Ag3PTe2S2 [Pc, No. 7]; r2SCAN meta-GGA; harmonic average of the effective mass of holes over crystal directions: 0.735 mₑ
Al3Ga3N5P [P1]; TASK; harmonic average of the effective mass of holes over crystal directions: 0.918 mₑ; median of the optical transition energies: 8.275 eV
Na8Mo2N4S3O [P1, No. 1]; r2SCAN meta-GGA (remark: doubtful); harmonic average of the effective mass of holes over crystal directions: 4.936 mₑ
Hf2Te3SCl4 [Cm, No. 8]; r2SCAN+D3(BJ); harmonic average of the effective mass of holes over crystal directions: 0.816 mₑ; median of the optical transition energies: 3.990 eV; formation energy referenced to the C2/m phases of HfS2Cl2 and HfTe2Cl2: -13.14 meV atom⁻¹
LiCuAg2Cl4 (lithium copper silver chloride) [I-42m, No. 121]; rSCAN (remark: doubtful); harmonic average of the effective mass of holes over crystal directions: 3.383 mₑ
LaAlTaNbO8 [P2, No. 3]; DFT-LDA (remark: doubtful); harmonic average of the effective mass of holes over crystal directions: 1.285 mₑ
Ba2AgSbO6 [I4/m, No. 87]; GGA-PBEsol (remark: doubtful); harmonic average of the effective mass of holes over crystal directions: 2.232 mₑ
BaBePH [P3m1, No. 156]; GGA-PBEsol; harmonic average of the effective mass of holes over crystal directions: 1.236 mₑ; Hill shear modulus: 47.76 GPa; Hill Young's modulus EH: 114.6 GPa; C11: 132.1 GPa; C12: 26.13 GPa
RbNaHg2Br6 [R-3]; HSE06 hybrid DFT (remark: doubtful); harmonic average of the effective mass of holes over crystal directions: 1.651 mₑ
YScSe2O6F2 [Pm, No. 6]; r2SCAN meta-GGA (remark: doubtful); harmonic average of the effective mass of holes over crystal directions: 2.007 mₑ
AlGa3S4F4 [P3m1, No. 156]; r2SCAN+D3(BJ); harmonic average of the effective mass of holes over crystal directions: 1.905 mₑ; formation energy referenced to the P3m1 phases of GaSF and AlSF: 0.561 meV atom⁻¹
MgZnNa4Si2Se8 [Amm2, No. 38]; r2SCAN meta-GGA (remark: doubtful); harmonic average of the effective mass of holes over crystal directions: 1.071 mₑ
Y2TeSe2 [C2/m, No. 12]; DFT-LDA (remark: doubtful: the gap is so narrow that the bands may be inverted); harmonic average of the effective mass of holes over crystal directions: 0.291 mₑ
Ti3NiPt3Bi4 [Cm]; GGA-PBEsol (remark: doubtful: the gap is so narrow that the bands may be inverted); harmonic average of the effective mass of holes over crystal directions: 0.611 mₑ
molybdenum(IV) telluride (MoTe2) [P-6m2, No. 187], ultrathin sheet, N = 3 layers; DFT-LDA; harmonic average of the effective mass of holes over crystal directions: 9.327 mₑ
ZrSHBr [R3m]; DFT-LDA; harmonic average of the effective mass of holes over crystal directions: 1.005 mₑ
Cu4SiGeS6 [P1, No. 1]; DFT-LDA; harmonic average of the effective mass of holes over crystal directions: 0.461 mₑ
AlPTe2Se2 [P1, No. 1]; WC (remark: doubtful: it relaxed to a cell whose proportions differ from the given one's by over 8%); harmonic average of the effective mass of holes over crystal directions: 0.503 mₑ
HgZn3STe3 [Amm2, No. 38]; r2SCAN meta-GGA; harmonic average of the effective mass of holes over crystal directions: 0.172 mₑ
MgPb7S8 (magnesium lead sulfide) [C2/m, No. 12]; GGA-PBEsol; harmonic average of the effective mass of holes over crystal directions: 0.280 mₑ
In2GaAl2Sb5 [I-4m2]; r2SCAN meta-GGA; harmonic average of the effective mass of holes over crystal directions: 0.108 mₑ
Pb3CdSSe3 [Cm, No. 8]; r2SCAN+rVV10; harmonic average of the effective mass of holes over crystal directions: 0.262 mₑ
RbNa2H3 (rubidium sodium hydride) [Immm, No. 71]; r2SCAN meta-GGA; harmonic average of the effective mass of holes over crystal directions: 1.774 mₑ
In2S3 [Pbam]; rVV10; harmonic average of the effective mass of holes over crystal directions: 0.771 mₑ
CsKAs3 (cesium potassium arsenide) [Fmmm, No. 69]; r2SCAN+D4; harmonic average of the effective mass of holes over crystal directions: 0.493 mₑ
AgBSe2 [I-42d]; HSE06 hybrid DFT (remark: doubtful); harmonic average of the effective mass of holes over crystal directions: 0.370 mₑ
Pd3PtO2Cl4 [C2/m]; GGA-PBEsol; harmonic average of the effective mass of holes over crystal directions: 1.610 mₑ; formation energy referenced to the I41/amd phases of Pd2OCl2 and Pt2OCl2: -2.672 meV atom⁻¹
MgAgInSe3 (magnesium silver indium selenide) [Cm, No. 8]; TASK (remark: doubtful); harmonic average of the effective mass of holes over crystal directions: 0.930 mₑ
Na2MnH6 (sodium manganese hydride) [Fm-3m, No. 225]; GGA-PBEsol; harmonic average of the effective mass of holes over crystal directions: 0.980 mₑ; Hill shear modulus: 14.25 GPa; Hill Young's modulus EH: 35.18 GPa; C11: 40.01 GPa; C12: 13.14 GPa; C44: 14.81 GPa
wakefieldite (yttrium vanadate); MS2; harmonic average of the effective mass of holes over crystal directions: 4.156 mₑ
Ca2SnTe3 (calcium tin telluride) [P-3m1, No. 164]; r2SCAN meta-GGA; harmonic average of the effective mass of holes over crystal directions: 0.344 mₑ
In6AlGaPtO8 [F-43m, No. 216]; GGA-PBEsol (remark: doubtful); harmonic average of the effective mass of holes over crystal directions: 1.847 mₑ